{"formula": "Mg3Y3Au2Cu", "sg": "P-62m", "case": "(10-10) surface, 13.0 Å film", "xc": "DFT-HSE06", "density of states within about 0.2 eV of the Fermi energy [states/eV per atom]": 0.642}
{"formula": "Nb-Pd compound Nb5Pd2", "sg": "No. 139", "case": "(1 0 0) face, 8.2 Å thick layer", "xc": "DFT-PBEsol", "density of states within about 0.2 eV of the Fermi energy [states/eV per atom]": 1.044}
{"formula": "Ca-Pd-In compound CaPd4In2", "case": "(100) slab, approximately 12 Å thick, indexed in the ordered unit cell, with Sr on the outermost Ca sites", "xc": "DFT-PBEsol", "density of states within about 0.2 eV of the Fermi energy [states/eV per atom]": 0.396}
{"formula": "Ca-Pd-In-Ga compound CaPd2InGa", "sg": "No. 129", "xc": "DFT-HSE06", "density of states within about 0.2 eV of the Fermi energy [states/eV per atom]": 0.403}
{"formula": "Se (selenium)", "sg": "No. 221", "case": "(1 1 1) face, 12.9 Å thick layer", "xc": "DFT-PBEsol", "remark": "doubtful", "density of states within about 0.2 eV of the Fermi energy [states/eV per atom]": 0.422}
{"formula": "Sc-Ni compound ScNi", "sg": "No. 221", "case": "(1 1 0) face, 17.7 Å thick layer", "xc": "DFT-PBEsol", "density of states within about 0.2 eV of the Fermi energy [states/eV per atom]": 0.680}
{"formula": "Ca3Zn2Si4 (calcium zinc silicide)", "sg": "No. 12", "xc": "DFT (LDA)", "density of states within about 0.2 eV of the Fermi energy [states/eV per atom]": 0.314}
{"formula": "Mg-Zr-Pd-Zn compound MgZrPdZn", "sg": "No. 216", "case": "(1 1 0) face, 9.2 Å thick layer", "xc": "WC", "density of states within about 0.2 eV of the Fermi energy [states/eV per atom]": 0.675}
{"formula": "Ta-Ni compound Ta3Ni4", "sg": "No. 139", "xc": "SOGGA", "density of states within about 0.2 eV of the Fermi energy [states/eV per atom]": 0.513}
{"formula": "WSnS4 (tungsten tin sulfide)", "sg": "No. 8", "case": "ultrathin sheet, 3-layer slab", "xc": "DFT (LDA)", "density of states within about 0.2 eV of the Fermi energy [states/eV per atom]": 0.342}
{"formula": "Fe-Ni compound Fe2Ni5", "sg": "No. 12", "case": "(1 0 0) face, 10.0 Å thick layer", "xc": "DFT-r2SCAN", "density of states within about 0.2 eV of the Fermi energy [states/eV per atom]": 0.924, "spin polarization ratio near the Fermi energy [%]": -71.63, "largest local spin magnetic moment μ_spin [Bohr magnetons]": 3.006}
{"formula": "Cr-Co compound CrCo3", "case": "(0001) slab, ~8 Å thick, outermost Co replaced by Ir", "xc": "PBEsol+SOC", "density of states within about 0.2 eV of the Fermi energy [states/eV per atom]": 1.161, "highest atom-resolved orbital moment m_L in absolute value [Bohr magnetons]": 0.011}
{"formula": "Ti2N (dititanium nitride)", "sg": "No. 162", "case": "(10-10) face, 11.8 Å thick layer", "xc": "r²SCAN+D3(BJ)", "density of states within about 0.2 eV of the Fermi energy [states/eV per atom]": 0.704}
{"formula": "Co2PtNi3", "sg": "R-3m", "case": "(0001) surface, 6.2 Å film", "xc": "DFT-HSE06", "density of states within about 0.2 eV of the Fermi energy [states/eV per atom]": 0.251}
{"formula": "W8Cr", "sg": "I4/mmm", "case": "(110) surface, 13.2 Å film", "xc": "DFT-PBEsol", "density of states within about 0.2 eV of the Fermi energy [states/eV per atom]": 0.682}
{"formula": "Ba-Al-Sn compound Ba3Al2Sn2", "case": "(100) slab, ~11 Å thick, outermost Al replaced by Cd", "xc": "DFT-PBEsol", "density of states within about 0.2 eV of the Fermi energy [states/eV per atom]": 0.880}